Relaxed structures from a DFT study of the etch step (*Si)GeCl3 + Cl(g) → *Si• + GeCl4(g) (Cl• breaking the last Ge-Si back bond, from the Ge side; once the site has reacted with 2 Cl2) on Si0.5Ge0.5(100)-(2×1), with one Cl on each dimer atom

They can include metastable forms and reference structures, such as a clean host or a free molecule. Learned potentials proposed many of the starting structures, and made any amorphous part.

A slab (Cl12Ge28H16Si28), relaxed in r2SCAN+rVV10 with the first 32 atoms held:
84
Lattice="11.0667 0 0 0 11.0667 0 0 0 25" pbc="T T F"
H 3.596 0.844 6.008
H 9.13 0.837 6.005
H 4.705 1.918 6.013
H 10.255 1.961 6.027
H 0.814 3.578 6.035
H 6.37 3.603 6.013
H 1.926 4.693 6.019
H 7.489 4.716 6.039
H 9.122 6.337 6.039
H 3.593 6.367 6
H 4.722 7.495 6.027
H 10.248 7.492 6.04
H 0.82 9.111 6.042
H 6.348 9.117 6.04
H 1.931 10.231 6.012
H 7.464 10.232 6.009
Ge 2.767 0 6.954
Ge 8.3 0 6.954
Si 0 2.767 6.954
Ge 5.533 2.767 6.954
Ge 2.767 5.533 6.954
Si 8.3 5.533 6.954
Si 0 8.3 6.954
Si 5.533 8.3 6.954
Si 1.383 1.383 8.337
Ge 6.917 1.383 8.337
Si 4.15 4.15 8.337
Ge 9.683 4.15 8.337
Si 1.383 6.917 8.337
Si 6.917 6.917 8.337
Ge 4.15 9.683 8.337
Ge 9.683 9.683 8.337
Si 2.751 2.735 9.653
Si 0.03 5.519 9.687
Ge 5.526 5.573 9.716
Ge 2.758 8.295 9.741
Si 8.257 8.3 9.708
Si 5.524 11.04 9.708
Ge 0.021 0.045 9.766
Ge 8.333 2.759 9.774
Si 1.322 4.024 10.998
Si 6.96 4.228 11.027
Ge 9.707 6.937 11.04
Ge 4.119 1.331 11.06
Si 1.468 9.75 11.094
Si 9.703 1.388 11.197
Ge 4.162 6.971 11.238
Ge 6.817 9.636 11.16
Ge 5.574 2.818 12.291
Ge 2.708 5.365 12.351
Si 8.269 5.602 12.396
Ge 0.068 8.415 12.419
Ge 8.26 11.058 12.518
Si 0.024 2.742 12.551
Si 2.796 11.009 12.57
Si 5.486 8.36 12.788
Ge 1.241 6.692 13.717
Ge 6.884 1.508 13.841
Ge 4.199 4.117 13.788
Ge 9.633 4.22 13.816
Si 9.651 9.652 13.818
Si 1.426 1.32 13.886
Si 6.95 6.879 13.929
Si 4.185 9.875 14.211
Ge 3.253 2.324 15.111
Ge 7.747 3.414 15.102
Si 5.965 5.081 15.069
Si 10.531 5.988 15.106
Cl 2.973 6.878 15.119
Ge 8.858 7.769 15.107
Si 11.06 10.952 15.11
Si 5.134 0.747 15.206
Cl 0.812 9.303 16.075
Cl 10.123 1.001 16.527
Ge 3.631 9.162 16.575
Cl 5.746 8.7 16.84
Cl 6.108 0.867 17.014
Cl 2.604 3.167 16.987
Cl 5.428 5.371 17.013
Cl 0.087 5.603 16.999
Cl 8.275 3.459 17.207
Cl 8.758 8.257 17.211
Cl 3.116 11.041 17.58
Cl 2.838 7.852 18.118

A slab (Cl12Ge28H16Si28), relaxed in r2SCAN+rVV10 with the first 32 atoms held:
84
Lattice="11.0667 0 0 0 11.0667 0 0 0 27.5" pbc="T T F"
H 3.596 0.844 6.008
H 9.13 0.837 6.005
H 4.705 1.918 6.013
H 10.255 1.961 6.027
H 0.814 3.578 6.035
H 6.37 3.603 6.013
H 1.926 4.693 6.019
H 7.489 4.716 6.039
H 9.122 6.337 6.039
H 3.593 6.367 6
H 4.722 7.495 6.027
H 10.248 7.492 6.04
H 0.82 9.111 6.042
H 6.348 9.117 6.04
H 1.931 10.231 6.012
H 7.464 10.232 6.009
Ge 2.767 0 6.954
Ge 8.3 0 6.954
Si 0 2.767 6.954
Ge 5.533 2.767 6.954
Ge 2.767 5.533 6.954
Si 8.3 5.533 6.954
Si 0 8.3 6.954
Si 5.533 8.3 6.954
Si 1.383 1.383 8.337
Ge 6.917 1.383 8.337
Si 4.15 4.15 8.337
Ge 9.683 4.15 8.337
Si 1.383 6.917 8.337
Si 6.917 6.917 8.337
Ge 4.15 9.683 8.337
Ge 9.683 9.683 8.337
Si 2.751 2.736 9.653
Si 0.031 5.518 9.688
Ge 5.526 5.573 9.716
Ge 2.757 8.295 9.741
Si 8.258 8.3 9.708
Si 5.524 11.04 9.708
Ge 0.021 0.045 9.766
Ge 8.332 2.758 9.774
Si 1.323 4.025 10.999
Si 6.96 4.227 11.027
Ge 9.708 6.937 11.041
Ge 4.119 1.332 11.059
Si 1.468 9.75 11.094
Si 9.702 1.388 11.196
Ge 4.162 6.971 11.237
Ge 6.817 9.636 11.159
Ge 5.575 2.818 12.292
Ge 2.709 5.366 12.35
Si 8.27 5.602 12.396
Ge 0.068 8.415 12.42
Ge 8.26 11.058 12.519
Si 0.024 2.742 12.552
Si 2.796 11.009 12.569
Si 5.485 8.359 12.788
Ge 1.242 6.692 13.718
Ge 6.883 1.507 13.842
Ge 4.2 4.118 13.789
Ge 9.632 4.22 13.816
Si 9.651 9.653 13.82
Si 1.426 1.32 13.886
Si 6.95 6.879 13.929
Si 4.185 9.875 14.209
Ge 3.253 2.325 15.11
Ge 7.747 3.413 15.103
Si 5.965 5.081 15.069
Si 10.531 5.987 15.105
Cl 2.971 6.875 15.122
Ge 8.858 7.769 15.107
Si 11.061 10.951 15.112
Si 5.133 0.747 15.206
Cl 0.812 9.3 16.075
Cl 10.126 1 16.53
Ge 3.63 9.16 16.572
Cl 5.747 8.701 16.835
Cl 6.106 0.87 17.014
Cl 2.606 3.168 16.987
Cl 5.43 5.371 17.014
Cl 0.088 5.601 16.997
Cl 8.275 3.457 17.207
Cl 8.757 8.254 17.212
Cl 3.113 11.04 17.575
Cl 2.841 7.852 18.118

A slab (Cl13Ge28H16Si28, net moment 1 μB), relaxed in r2SCAN+rVV10 with the first 32 atoms held:
85
Lattice="11.0667 0 0 0 11.0667 0 0 0 27.5" pbc="T T F"
H 3.596 0.844 6.008
H 9.13 0.837 6.005
H 4.705 1.918 6.013
H 10.255 1.961 6.027
H 0.814 3.578 6.035
H 6.37 3.603 6.013
H 1.926 4.693 6.019
H 7.489 4.716 6.039
H 9.122 6.337 6.039
H 3.593 6.367 6
H 4.722 7.495 6.027
H 10.248 7.492 6.04
H 0.82 9.111 6.042
H 6.348 9.117 6.04
H 1.931 10.231 6.012
H 7.464 10.232 6.009
Ge 2.767 0 6.954
Ge 8.3 0 6.954
Si 0 2.767 6.954
Ge 5.533 2.767 6.954
Ge 2.767 5.533 6.954
Si 8.3 5.533 6.954
Si 0 8.3 6.954
Si 5.533 8.3 6.954
Si 1.383 1.383 8.337
Ge 6.917 1.383 8.337
Si 4.15 4.15 8.337
Ge 9.683 4.15 8.337
Si 1.383 6.917 8.337
Si 6.917 6.917 8.337
Ge 4.15 9.683 8.337
Ge 9.683 9.683 8.337
Si 2.752 2.734 9.654
Si 0.031 5.518 9.686
Ge 5.526 5.573 9.718
Ge 2.757 8.297 9.741
Si 8.257 8.301 9.707
Si 5.522 11.042 9.71
Ge 0.02 0.045 9.766
Ge 8.331 2.758 9.772
Si 1.323 4.023 10.997
Si 6.961 4.225 11.029
Ge 9.709 6.938 11.035
Ge 4.119 1.332 11.068
Si 1.466 9.751 11.094
Si 9.699 1.387 11.194
Ge 4.164 6.976 11.237
Ge 6.817 9.638 11.159
Ge 5.581 2.813 12.303
Ge 2.71 5.367 12.344
Si 8.274 5.602 12.39
Ge 0.065 8.413 12.415
Si 0.017 2.743 12.546
Ge 8.263 11.054 12.521
Si 2.786 11.012 12.577
Si 5.488 8.366 12.791
Ge 1.247 6.695 13.709
Ge 4.204 4.127 13.789
Ge 9.638 4.225 13.812
Si 9.651 9.644 13.821
Si 1.4 1.316 13.888
Ge 6.904 1.509 13.858
Si 6.956 6.878 13.92
Si 4.182 9.884 14.217
Ge 3.218 2.347 15.095
Ge 7.76 3.426 15.114
Si 5.971 5.091 15.072
Si 10.543 5.988 15.102
Cl 2.991 6.915 15.085
Ge 8.862 7.758 15.11
Si 11.047 10.943 15.127
Si 5.11 0.781 15.191
Cl 0.828 9.289 16.058
Cl 10.098 0.957 16.556
Ge 3.666 9.209 16.601
Cl 5.796 8.85 16.867
Cl 5.991 1.094 17.041
Cl 2.615 3.19 16.982
Cl 5.455 5.442 17.01
Cl 0.11 5.607 16.99
Cl 8.309 3.48 17.206
Cl 8.763 8.227 17.21
Cl 3.073 11.062 17.589
Cl 2.9 7.847 18.1
Cl 7.473 11.064 19.157

A slab (Cl13Ge28H16Si28, net moment 1 μB), relaxed in r2SCAN+rVV10 with the first 32 atoms held:
85
Lattice="11.0667 0 0 0 11.0667 0 0 0 27.5" pbc="T T F"
H 3.596 0.844 6.008
H 9.13 0.837 6.005
H 4.705 1.918 6.013
H 10.255 1.961 6.027
H 0.814 3.578 6.035
H 6.37 3.603 6.013
H 1.926 4.693 6.019
H 7.489 4.716 6.039
H 9.122 6.337 6.039
H 3.593 6.367 6
H 4.722 7.495 6.027
H 10.248 7.492 6.04
H 0.82 9.111 6.042
H 6.348 9.117 6.04
H 1.931 10.231 6.012
H 7.464 10.232 6.009
Ge 2.767 0 6.954
Ge 8.3 0 6.954
Si 0 2.767 6.954
Ge 5.533 2.767 6.954
Ge 2.767 5.533 6.954
Si 8.3 5.533 6.954
Si 0 8.3 6.954
Si 5.533 8.3 6.954
Si 1.383 1.383 8.337
Ge 6.917 1.383 8.337
Si 4.15 4.15 8.337
Ge 9.683 4.15 8.337
Si 1.383 6.917 8.337
Si 6.917 6.917 8.337
Ge 4.15 9.683 8.337
Ge 9.683 9.683 8.337
Si 2.751 2.735 9.654
Si 0.031 5.518 9.687
Ge 5.526 5.573 9.716
Ge 2.757 8.296 9.74
Si 8.257 8.3 9.708
Si 5.523 11.041 9.709
Ge 0.021 0.045 9.767
Ge 8.332 2.758 9.773
Si 1.322 4.024 10.999
Si 6.96 4.226 11.025
Ge 9.708 6.937 11.039
Ge 4.119 1.332 11.063
Si 1.469 9.75 11.094
Si 9.702 1.389 11.196
Ge 4.161 6.972 11.236
Ge 6.817 9.637 11.159
Ge 5.575 2.819 12.294
Ge 2.709 5.366 12.35
Si 8.272 5.599 12.393
Ge 0.068 8.415 12.417
Ge 8.259 11.059 12.519
Si 0.022 2.742 12.552
Si 2.793 11.01 12.573
Si 5.485 8.359 12.787
Ge 1.24 6.691 13.715
Ge 6.884 1.509 13.844
Ge 4.201 4.121 13.789
Ge 9.632 4.219 13.818
Si 9.651 9.652 13.816
Si 1.422 1.321 13.892
Si 6.952 6.876 13.922
Si 4.191 9.883 14.214
Ge 3.249 2.332 15.112
Ge 7.747 3.414 15.107
Si 5.966 5.084 15.071
Si 10.53 5.988 15.106
Cl 2.977 6.89 15.111
Ge 8.858 7.769 15.103
Si 11.054 10.952 15.115
Si 5.132 0.758 15.211
Cl 0.809 9.292 16.069
Cl 10.113 0.979 16.543
Ge 3.58 9.185 16.582
Cl 5.738 8.719 16.827
Cl 6.09 0.871 17.021
Cl 2.61 3.184 16.986
Cl 5.442 5.394 17.015
Cl 0.082 5.607 16.999
Cl 8.273 3.452 17.209
Cl 8.738 8.257 17.2
Cl 3.091 11.057 17.586
Cl 2.838 7.852 18.116
Cl 6.133 9.208 19.455

A slab (Cl13Ge28H16Si28, net moment 1 μB), relaxed in r2SCAN+rVV10 with the first 32 atoms held:
85
Lattice="11.0667 0 0 0 11.0667 0 0 0 27.5" pbc="T T F"
H 3.596 0.844 6.008
H 9.13 0.837 6.005
H 4.705 1.918 6.013
H 10.255 1.961 6.027
H 0.814 3.578 6.035
H 6.37 3.603 6.013
H 1.926 4.693 6.019
H 7.489 4.716 6.039
H 9.122 6.337 6.039
H 3.593 6.367 6
H 4.722 7.495 6.027
H 10.248 7.492 6.04
H 0.82 9.111 6.042
H 6.348 9.117 6.04
H 1.931 10.231 6.012
H 7.464 10.232 6.009
Ge 2.767 0 6.954
Ge 8.3 0 6.954
Si 0 2.767 6.954
Ge 5.533 2.767 6.954
Ge 2.767 5.533 6.954
Si 8.3 5.533 6.954
Si 0 8.3 6.954
Si 5.533 8.3 6.954
Si 1.383 1.383 8.337
Ge 6.917 1.383 8.337
Si 4.15 4.15 8.337
Ge 9.683 4.15 8.337
Si 1.383 6.917 8.337
Si 6.917 6.917 8.337
Ge 4.15 9.683 8.337
Ge 9.683 9.683 8.337
Si 2.751 2.735 9.654
Si 0.031 5.518 9.687
Ge 5.526 5.573 9.716
Ge 2.757 8.296 9.74
Si 8.257 8.3 9.708
Si 5.523 11.041 9.709
Ge 0.021 0.045 9.767
Ge 8.332 2.758 9.773
Si 1.322 4.024 10.999
Si 6.96 4.226 11.025
Ge 9.708 6.937 11.039
Ge 4.12 1.332 11.062
Si 1.469 9.75 11.094
Si 9.702 1.389 11.196
Ge 4.161 6.972 11.236
Ge 6.817 9.638 11.159
Ge 5.575 2.819 12.294
Ge 2.709 5.365 12.35
Si 8.272 5.599 12.393
Ge 0.068 8.415 12.417
Ge 8.259 11.06 12.519
Si 0.022 2.742 12.552
Si 2.794 11.01 12.573
Si 5.485 8.359 12.787
Ge 1.24 6.691 13.716
Ge 6.884 1.509 13.845
Ge 4.201 4.121 13.789
Ge 9.632 4.219 13.818
Si 9.651 9.652 13.815
Si 1.423 1.321 13.89
Si 6.952 6.876 13.922
Si 4.191 9.882 14.215
Ge 3.249 2.332 15.111
Ge 7.747 3.415 15.108
Si 5.966 5.085 15.071
Si 10.53 5.988 15.105
Cl 2.977 6.889 15.112
Ge 8.858 7.769 15.102
Si 11.054 10.953 15.113
Si 5.131 0.758 15.213
Cl 0.807 9.292 16.067
Cl 10.117 0.985 16.54
Ge 3.577 9.183 16.583
Cl 5.732 8.721 16.846
Cl 6.087 0.872 17.024
Cl 2.609 3.184 16.985
Cl 5.441 5.395 17.014
Cl 0.08 5.607 16.999
Cl 8.273 3.452 17.21
Cl 8.735 8.259 17.198
Cl 3.085 11.058 17.584
Cl 2.829 7.853 18.117
Cl 6.167 9.155 19.475

A slab (Cl9Ge27H16Si28, net moment 1 μB), relaxed in r2SCAN+rVV10 with the first 32 atoms held:
80
Lattice="11.0667 0 0 0 11.0667 0 0 0 27.5" pbc="T T F"
H 3.596 0.844 6.008
H 9.13 0.837 6.005
H 4.705 1.918 6.013
H 10.255 1.961 6.027
H 0.814 3.578 6.035
H 6.37 3.603 6.013
H 1.926 4.693 6.019
H 7.489 4.716 6.039
H 9.122 6.337 6.039
H 3.593 6.367 6
H 4.722 7.495 6.027
H 10.248 7.492 6.04
H 0.82 9.111 6.042
H 6.348 9.117 6.04
H 1.931 10.231 6.012
H 7.464 10.232 6.009
Ge 2.767 0 6.954
Ge 8.3 0 6.954
Si 0 2.767 6.954
Ge 5.533 2.767 6.954
Ge 2.767 5.533 6.954
Si 8.3 5.533 6.954
Si 0 8.3 6.954
Si 5.533 8.3 6.954
Si 1.383 1.383 8.337
Ge 6.917 1.383 8.337
Si 4.15 4.15 8.337
Ge 9.683 4.15 8.337
Si 1.383 6.917 8.337
Si 6.917 6.917 8.337
Ge 4.15 9.683 8.337
Ge 9.683 9.683 8.337
Si 2.732 2.774 9.687
Si 0.045 5.519 9.697
Ge 5.533 5.537 9.72
Ge 2.753 8.28 9.733
Si 8.281 8.295 9.665
Si 5.532 11.06 9.703
Ge 11.065 0.052 9.762
Ge 8.327 2.749 9.782
Ge 9.669 6.904 11.006
Ge 4.095 1.328 11.058
Si 1.359 4.12 11.099
Si 6.93 4.167 11.067
Si 1.388 9.691 11.055
Ge 6.948 9.704 11.08
Si 9.717 1.42 11.223
Ge 4.163 6.934 11.21
Ge 5.521 2.783 12.38
Si 8.287 5.539 12.386
Ge 11.061 8.347 12.399
Si 5.624 8.349 12.522
Si 2.73 10.954 12.469
Ge 8.313 0.029 12.601
Si 0.034 2.788 12.577
Ge 2.687 5.501 12.561
Si 1.425 1.302 13.833
Si 6.97 6.888 13.805
Si 4.281 9.75 13.848
Ge 4.17 4.121 13.904
Ge 9.643 4.244 13.911
Ge 1.268 6.949 13.905
Si 9.724 9.647 13.876
Ge 6.851 1.481 13.958
Si 5.043 0.5 15.139
Ge 3.26 2.198 15.115
Si 5.948 5.192 15.065
Ge 8.793 7.799 15.093
Ge 7.672 3.451 15.169
Si 10.536 6.07 15.167
Si 0.05 11.006 15.17
Cl 3.727 8.323 15.276
Cl 9.939 1.169 16.307
Cl 1.134 9.874 16.491
Cl 5.414 5.744 16.965
Cl 2.653 2.653 17.141
Cl 11.006 5.577 17.097
Cl 8.224 8.381 17.098
Cl 5.474 11.022 17.062
Cl 7.863 3.248 17.322

A slab (Cl9Ge27H16Si28, net moment 1 μB), relaxed in r2SCAN+rVV10 with the first 32 atoms held:
80
Lattice="11.0667 0 0 0 11.0667 0 0 0 27.5" pbc="T T F"
H 3.596 0.844 6.008
H 9.13 0.837 6.005
H 4.705 1.918 6.013
H 10.255 1.961 6.027
H 0.814 3.578 6.035
H 6.37 3.603 6.013
H 1.926 4.693 6.019
H 7.489 4.716 6.039
H 9.122 6.337 6.039
H 3.593 6.367 6
H 4.722 7.495 6.027
H 10.248 7.492 6.04
H 0.82 9.111 6.042
H 6.348 9.117 6.04
H 1.931 10.231 6.012
H 7.464 10.232 6.009
Ge 2.767 0 6.954
Ge 8.3 0 6.954
Si 0 2.767 6.954
Ge 5.533 2.767 6.954
Ge 2.767 5.533 6.954
Si 8.3 5.533 6.954
Si 0 8.3 6.954
Si 5.533 8.3 6.954
Si 1.383 1.383 8.337
Ge 6.917 1.383 8.337
Si 4.15 4.15 8.337
Ge 9.683 4.15 8.337
Si 1.383 6.917 8.337
Si 6.917 6.917 8.337
Ge 4.15 9.683 8.337
Ge 9.683 9.683 8.337
Si 2.73 2.786 9.65
Si 0.036 5.528 9.693
Ge 5.536 5.531 9.721
Ge 2.753 8.277 9.732
Si 8.289 8.293 9.697
Si 5.539 11.052 9.708
Ge 11.055 0.051 9.76
Ge 8.323 2.748 9.783
Ge 4.113 1.384 11.003
Si 1.329 4.085 11.049
Si 1.413 9.72 11.044
Si 6.939 4.169 11.077
Ge 9.714 6.924 11.057
Ge 6.908 9.669 11.131
Si 9.691 1.399 11.226
Ge 4.153 6.917 11.207
Ge 5.545 2.766 12.391
Si 8.281 5.558 12.393
Si 2.75 11.051 12.39
Ge 2.705 5.396 12.484
Ge 0.08 8.384 12.455
Si 0.002 2.786 12.553
Si 5.537 8.332 12.597
Ge 8.306 11.059 12.628
Si 1.416 1.335 13.791
Si 6.953 6.885 13.831
Si 4.144 9.806 13.78
Ge 4.179 4.094 13.91
Ge 9.594 4.209 13.902
Ge 1.285 6.774 13.876
Si 9.759 9.644 13.919
Ge 6.809 1.41 13.993
Ge 3.241 2.184 15.113
Si 5.946 5.173 15.083
Ge 8.798 7.787 15.108
Si 4.96 0.424 15.151
Ge 7.641 3.399 15.181
Si 10.501 6.006 15.181
Si 0.099 11.035 15.17
Cl 2.89 7.396 15.272
Cl 9.996 1.188 16.326
Cl 1.305 9.99 16.453
Cl 5.466 5.754 16.985
Cl 2.629 2.681 17.127
Cl 11.026 5.55 17.098
Cl 8.283 8.356 17.131
Cl 5.404 10.946 17.076
Cl 7.886 3.237 17.332
